Cs5NpO5 (C2/m) by r²SCAN+U -> DOS at EF 0.054 per eV per atom